anti-CdCl2-type Cs2O (R-3m), -2.25% biaxial strain in the (0001) plane, other dimensions held by PBEsol → mean distance to the nearest neighbour 2.795 Å, shortest distance from Cs to its first shell of neighbours 2.795 Å, longest distance from Cs to its first shell of neighbours 2.795 Å
NbWSe4, freestanding sheet, in the unit cell of NbWS4 by PBEsol → mean distance to the nearest neighbour 2.527 Å, height between the outermost atoms 3.531 Å, mean distance from the Se site to its 3 nearest neighbours 2.542 Å
SnPbGe2 (Pmm2), -2.4% biaxial strain in the (100) plane, other dimensions held by PBEsol → mean distance to the nearest neighbour 2.577 Å, shortest distance from Pb to its first shell of neighbours 2.673 Å, longest distance from Pb to its first shell of neighbours 2.816 Å
Co4B3 (C2/c), +1% uniaxial strain along [100], other dimensions held by PBEsol → mean distance to the nearest neighbour 1.952 Å, shortest distance from Co to its first shell of neighbours 1.981 Å, longest distance from Co to its first shell of neighbours 2.230 Å
PtSe2, freestanding sheet by PBE → mean distance to the nearest neighbour 2.528 Å, height between the outermost atoms 2.616 Å, lattice constant a 3.748 Å, mean distance from the Se site to its 3 nearest neighbours 2.528 Å
MgCdZn2S4 (P3m1), -3% uniaxial strain along [0001], other dimensions held by PBE → mean distance to the nearest neighbour 2.373 Å, shortest distance from Mg to its first shell of neighbours 2.420 Å, longest distance from Mg to its first shell of neighbours 2.427 Å
BaSrTi2O6 (I4mm), +1.5% shear strain between [001] and [100] by PBE → mean distance to the nearest neighbour 2.045 Å, shortest distance from Sr to its first shell of neighbours 2.675 Å, longest distance from Sr to its first shell of neighbours 3.055 Å
cubic CuCoAl2 (Fm-3m, no. 225), in the unit cell of IrCoAl2 by PBEsol → mean distance to the nearest neighbour 2.532 Å, mean distance from the Cu site to its 8 nearest neighbours 2.532 Å
trigonal LuY2Ni3Sb3 (P3m1, no. 156), +2% [11-20] uniaxial strain, lateral dimensions fixed by PBE → mean distance to the nearest neighbour 2.721 Å, shortest distance from Sb to its first shell of neighbours 2.676 Å, longest distance from Sb to its first shell of neighbours 2.785 Å
cubic K2SiF6 (Fm-3m), +3% biaxial strain in the (001) plane, other dimensions held by PBE → mean distance to the nearest neighbour 2.003 Å, shortest distance from Si to its first shell of neighbours 1.715 Å, longest distance from Si to its first shell of neighbours 1.721 Å
LiGaO2 (Pna21), -1.5% uniaxial strain along [010], other dimensions held by PBEsol → mean distance to the nearest neighbour 1.871 Å, shortest distance from O to its first shell of neighbours 1.846 Å, longest distance from O to its first shell of neighbours 1.969 Å
triclinic LiMnO2 (P-1, no. 2), -4.5% equibiaxial strain in (001), other strain components zero by PBE → mean distance to the nearest neighbour 1.916 Å, shortest distance from Li to its first shell of neighbours 1.998 Å, longest distance from Li to its first shell of neighbours 2.239 Å
WVS2Te2, freestanding sheet by PBE → mean distance to the nearest neighbour 2.489 Å, height between the outermost atoms 3.291 Å, lattice constant a 3.390 Å, lattice constant b 5.904 Å, mean distance from the V site to its 6 nearest neighbours 2.543 Å
Sr2Ta2O7 (Fd-3m), on the lattice of Ca2Ta2O7 by PBE → mean distance to the nearest neighbour 2.064 Å, mean distance from the Sr site to its 2 nearest neighbours 2.280 Å
CdI2-type TiTe2, in the unit cell of HfTe2 by PBE+D3(BJ) → mean distance to the nearest neighbour 2.798 Å, mean distance from the Ti site to its 6 nearest neighbours 2.798 Å
trigonal SnMoS2Se2 (P3m1, no. 156), +1.6% equibiaxial strain in (0001), other strain components zero by PBE+D3(BJ) → mean distance to the nearest neighbour 2.567 Å, shortest distance from S to its first shell of neighbours 2.478 Å, longest distance from S to its first shell of neighbours 2.585 Å
GaTe, freestanding sheet, biaxially strained in plane by -1.2% by PBEsol → mean distance to the nearest neighbour 2.536 Å, height between the outermost atoms 5.014 Å, shortest distance from Ga to its first shell of neighbours 2.423 Å, longest distance from Ga to its first shell of neighbours 2.649 Å
BiInSe3, freestanding sheet, biaxially strained in plane by +1.6% by PBE → mean distance to the nearest neighbour 2.837 Å, height between the outermost atoms 6.603 Å, shortest distance from In to its first shell of neighbours 2.721 Å, longest distance from In to its first shell of neighbours 3.006 Å
monoclinic Ga3P2As (Cc, no. 9), -3% equibiaxial strain in (001), other strain components zero by PBEsol → mean distance to the nearest neighbour 2.317 Å, shortest distance from Ga to its first shell of neighbours 2.299 Å, longest distance from Ga to its first shell of neighbours 2.401 Å
YScNb2O8 (P1), -1.5% uniaxial strain along [010], other dimensions held by PBE → mean distance to the nearest neighbour 2.011 Å, shortest distance from Y to its first shell of neighbours 2.183 Å, longest distance from Y to its first shell of neighbours 2.373 Å
cubic MgAg3 (Pm-3m, no. 221), in the unit cell of MgPd3 by PBEsol → mean distance to the nearest neighbour 2.762 Å, mean distance from the Ag site to its 12 nearest neighbours 2.762 Å
rhombohedral ordered YIn0.5Ga0.5O3 (R3, no. 146), in the unit cell of Sc2InGaO6 by PBEsol → mean distance to the nearest neighbour 1.992 Å, mean distance from the Y site to its 6 nearest neighbours 2.198 Å
orthorhombic ordered InP0.5As0.5 (Pmn21, no. 31), under +0.75% shear between [010] and [001] by r²SCAN → mean distance to the nearest neighbour 2.579 Å, shortest distance from In to its first shell of neighbours 2.556 Å, longest distance from In to its first shell of neighbours 2.641 Å
trigonal Al3As2Sb (P3m1, no. 156), under +4.5% shear between [11-20] and [1-100] by PBEsol → mean distance to the nearest neighbour 2.487 Å, shortest distance from As to its first shell of neighbours 2.461 Å, longest distance from As to its first shell of neighbours 2.527 Å